First-principles data

The point defect H_i (q = 0) in intermetallic PdAu [C2/m] (36-atom cell, Au-rich) was studied in DFT (PBEsol) (remark: doubtful: this method may have relaxed the cell to another structure than the given one), where its E_f equals -0.2 eV. The point defect Y_In (q = 0) in intermetallic YNi4In [F-43m] (24-atom cell, from the pure elements) was studied in PET-OMat-S (machine-learned potential), where its E_f equals -0.4 eV. A neutral As-on-Ti antisite in TiCrAs [P-62m] (27-atom cell, from the pure elements) was studied in SOGGA (remark: doubtful: it includes the strain energy of another functional's geometry), where its E_f equals 3.3 eV. Within DFT (PBEsol), a neutral Co vacancy in MgZrCo [Cmcm] (36-atom cell, from the pure elements) is found to have an E_f of 1.2 eV. The point defect v_Cr (q = 0) in chromium manganese cobalt silicide CrMnCoSi [F-43m] (32-atom cell, from the pure elements) was studied in DFT (r2SCAN) (remark: doubtful: the cell may not be fully relaxed), where its E_f equals -3.2 eV. Within MACE-MPA-0 (machine-learned potential), a neutral Se vacancy (site 3 of 3) in Cd4Se3Te [Pm] (32-atom cell, from the pure elements) is found to have an E_f of 2.7 eV. The point defect v_Cu (q = 0) in intermetallic ZrNiCuZn [F-43m] (32-atom cell, from the pure elements) was studied in DFT (LDA) (remark: doubtful: it includes the strain energy of another functional's geometry), where its E_f equals 0.6 eV. The point defect O_i (q = 0) in BaHSI [P63mc] (32-atom cell, from the pure elements) was studied in DFT (LDA) (remark: doubtful: it includes the strain energy of another functional's geometry), where its E_f equals -1.5 eV. The point defect v_As (q = 0) in NaZr2AsTe2 [R-3m] (24-atom cell, from the pure elements) was studied in hybrid DFT (HSE06) (remark: doubtful: it includes the strain energy of another functional's geometry), where its E_f equals 4.3 eV. Within hybrid DFT (HSE06), the point defect Al_In (q = 0) (site 4 of 4) in indium gallium aluminum arsenide In4GaAl2As7 [R3m] (42-atom cell, from the pure elements) (remark: doubtful: it includes the strain energy of another functional's geometry) is found to have an E_f of -0.6 eV. A neutral Hf vacancy (site 1 of 5) in HfSeTe [P1] (30-atom cell, from the pure elements) was studied in DFT (LDA) (remark: doubtful: it includes the strain energy of another functional's geometry), where its E_f equals 4.7 eV. The point defect La_Ag (q = 0) in intermetallic La3Pd2Ag [R-3c] (24-atom cell, from the pure elements) was studied in PET-MAD-S 1.6 (machine-learned potential), where its E_f equals 1.3 eV. A neutral La vacancy (next to 3 As and 3 Te) in La4AsTe3 [R-3m] (32-atom cell, from the pure elements) was studied in r2SCAN+SOC (remark: doubtful: it includes the strain energy of another functional's geometry), where its E_f equals 3.1 eV. The point defect v_Pb (q = 0) in barium scandium lead oxide Ba3ScPb2O9 [P-3m1] (30-atom cell, from the pure elements) was studied in LAK (remark: doubtful: it includes the strain energy of another functional's geometry), where its E_f equals 10.0 eV. The point defect Au_i (q = 0) in Mg3Y3PdAuCu [P3] (27-atom cell, from the pure elements) was studied in DFT (PBEsol), where its E_f equals 0.1 eV. Within hybrid DFT (HSE06), the point defect v_P (q = 0) (next to 3 Hf and 6 Os) in hafnium osmium phosphide HfOsP [P31m] (27-atom cell, from the pure elements) (remark: doubtful: it includes the strain energy of another functional's geometry) is found to have an E_f of 1.1 eV.